First-principles data

According to r²SCAN, V_Bi⁰ in CsNa2Bi (R-3m) (32-atom cell, chemical potentials of the pure elements) has an E_f of 3.1 eV.
At the PBEsol+SOC level, URh2B2C (Fmmm) shows a magnetic moment per atom of 0.2 μ_B/atom.
According to PET-OMAD-S (machine-learned potential), Ti2PdSi2 (P4/mbm) has an E_form of -0.9 eV atom⁻¹.
According to GGA-PBEsol, Mg2LaCo9 (C2/m) has a density of states within about 0.4 eV of the Fermi energy of 1.243 states/eV per atom, a spin polarization near the Fermi level of -63.48 % and a largest local spin magnetic moment μ_spin of 1.490 μ_B.
At the HSE level, Sn_P (site 4 of 5) in In4Al2NP5 (Pm) (1 out of 10) (remark: doubtful: it includes the strain energy of another functional's geometry) shows a substitution energy of 2.6 eV.
According to HSE06@PBE, a neutral Se vacancy in a sheet of Sn3S4Se2 (27-atom cell) (remark: doubtful) has a valence band maximum below the vacuum level of 6.1 eV.
At the mBEEF level, V_Os⁰ in C15 ThOs2 (supercell of 24 atoms, under osmium-rich conditions) shows an E_f of 1.9 eV.
According to HSE, Ra2SrPo3 (P-3m1) (remark: doubtful: it includes the strain energy of another functional's geometry) has an E_form of -1.7 eV atom⁻¹.
At the r²SCAN level, Pb_In in Au4InBi (Cmcm) (doped with 25% lead) (remark: doubtful) shows a density of states within about 0.4 eV of the Fermi energy of 0.318 states/eV per atom.
At the r²SCAN level, the TaMoO4 (110) surface (I41md) (d_slab = 9.7 Å) shows an E_surf of 1.4 J/m2.
According to GGA-PBEsol, a neutral Se vacancy (site 3 of 3) in SrAg2SiSSe3 (P1) (32-atom cell) has a calculated largest E_g near the Fermi energy of 0.896 eV and a calculated ε(lowest unoccupied) − ε(highest occupied) of 0.896 eV.
At the HSE level, Al_Cu in low-temperature orthorhombic La2CuO4 (1 out of 4) shows a density of states within about 0.4 eV of the Fermi energy of 0.040 states/eV per atom.
According to GGA-PBEsol, Bi substituting for Sb (4-fold site) in Sr2MnRh4Sb3 (P-4m2) (16.7% Bi) (remark: not the ground state) has a density of states within about 0.4 eV of the Fermi energy of 0.660 states/eV per atom, a spin polarization near the Fermi level of -5.04 %, a total magnetic moment per cell of 7.96 μ_B and a largest local spin magnetic moment μ_spin of 3.824 μ_B.
According to HSE, Ga2AlB3As6 (P1) has a calculated largest E_g near the Fermi energy of 1.069 eV and a calculated ε(lowest unoccupied) − ε(highest occupied) of 1.069 eV.
At the PET-MAD-S 1.6+D3(BJ) (machine-learned potential) level, V_As⁰ (site 3 of 3) in In3Ga3N2As4 (Cm) (36-atom cell, chemical potentials of the pure elements) shows an E_f of 3.0 eV.
At the DFT-LDA level, Cr substituting for Al in chalcopyrite CuAlS2 (I-42d) (1 in 10) shows a total magnetic moment per cell of 3 μ_B and a largest local spin magnetic moment μ_spin of 3.293 μ_B.
According to r²SCAN+D3(BJ)-ATM, the (010) surface of Hf2CuGe (P21/m) (7.5 Å film) has an E_surf of 2.3 J/m2.
According to rev-vdW-DF2, NiCuAl4 (P-3m1) (remark: doubtful: it includes the strain energy of another functional's geometry) has an E_form of -0.2 eV atom⁻¹.
According to r²SCAN, H_i⁰ in Sc3Zn2Ga (P4/mmm) (supercell of 24 atoms) has a density of states within about 0.4 eV of the Fermi energy of 0.589 states/eV per atom.
At the GGA-PBEsol level, the (10-11) surface of Ta6Al7 (R-3m) (13.1 Å film) shows a density of states within about 0.2 eV of the Fermi energy of 0.641 states/eV per atom.
At the AM05 level, Ti_Bi in eulytite (Bi4Si3O12) (1 out of 8) shows a total magnetic moment per cell of 0.998 μ_B and a largest local spin magnetic moment μ_spin of 0.817 μ_B.
According to HSE, a neutral Pd vacancy in Ba8Pd3P (R-3m) (24-atom cell) has a density of states within about 0.4 eV of the Fermi energy of 0.717 states/eV per atom.
According to r²SCAN+D3(BJ)-ATM, C_N (site 2 of 2) in Ga7N2P3As2 (P1) (1 out of 4) (remark: doubtful) has a substitution energy of 1.8 eV.
According to HSE, KCrOsO6 (P312) (remark: not the ground state) has a largest local spin magnetic moment μ_spin of 2.368 μ_B.